Calculated properties

With HSE06, we obtain for As substituting for Si complexed with a vacancy on the Si sublattice (AsSi–VSi) in 4H-SiC in P6_3mc (4H polytype, charge -2, spin 1/2, on the quasi-cubic site of Si and the quasi-cubic site of Si, about C1 symmetry, nucleus: As with 4 C at 1.81 to 1.96 Å, part of the defect, 4.87 Å from the atom with the most spin) an arsenic-75 quadrupolar coupling constant CQ of -88.3 MHz, a nuclear quadrupole coupling asymmetry η of 0.09, a net spin within the atom's Voronoi cell of 0.002 electrons and a d-projected spin magnetization within the atom's PAW sphere of 0.001 electrons. Calculations on interstitial C in zinc-blende GaAs in F-43m (charge +1, spin 1/2, about C2v symmetry, nucleus: As with 1 C at 1.92 Å and 3 Ga at 2.46 to 2.61 Å, 1.92 Å from the atom with the most spin, mean of 2 alike) with PBEsol on HSE06 geometries yield an arsenic-75 quadrupolar coupling constant CQ of 73.0 MHz and a net spin within the atom's Voronoi cell of 0.024 electrons. Calculations on As substituting for N (AsN) in wurtzite AlN in P6_3mc (charge +1, spin 1/2, about C3v symmetry, nucleus: As with 4 Al at 2.27 to 2.47 Å, part of the defect and with the most spin) with PBEsol on HSE06 geometries yield an arsenic-75 quadrupolar coupling constant CQ of 273 MHz and a net spin within the atom's Voronoi cell of 0.429 electrons. With DD-PBE0 on HSE06 geometries, we obtain for As substituting for Si complexed with a H interstitial defect (As_{Si}–H_{i}) in α-quartz SiO2 in P3_221 (charge -1, spin 1/2, about C1 symmetry, nucleus: As with 3 O at 1.87 to 1.98 Å, part of the defect and with the most spin) (remark: this charge is never the stable one) an arsenic-75 quadrupolar coupling constant CQ of -283 MHz and a net spin within the atom's Voronoi cell of 0.690 electrons. Calculations on interstitial As in diamond cubic Si in Fd-3m (charge 0, spin 1/2, about Cs symmetry, nucleus: As with 3 Si at 2.27 to 2.71 Å, part of the defect and with the most spin) with PBEsol on HSE06 geometries yield an arsenic-75 quadrupolar coupling constant CQ of 103 MHz and a net spin within the atom's Voronoi cell of 0.292 electrons. With r²SCAN on HSE06 geometries, we obtain for As substituting for O (AsO) in monoclinic ZrO2 in P2_1/c (charge 0, spin 1/2, on the O site with 3 Zr at a mean 2.09 Å, about C1 symmetry, nucleus: As with 4 Zr at 2.49 to 2.83 Å and 3 O at 2.60 to 2.81 Å, part of the defect and with the most spin) (remark: this charge is never the stable one) an arsenic-75 quadrupolar coupling constant CQ of 255 MHz and a net spin within the atom's Voronoi cell of 0.550 electrons. With r²SCAN on HSE06 geometries, we obtain for As substituting for Hf (AsHf) in monoclinic HfO2 (charge -2, spin 1/2, about C1 symmetry, nucleus: As with 2 O at 1.85 to 1.86 Å, part of the defect and with the most spin) (remark: this charge is never the stable one) an arsenic-75 quadrupolar coupling constant CQ of -265 MHz and a net spin within the atom's Voronoi cell of 0.596 electrons.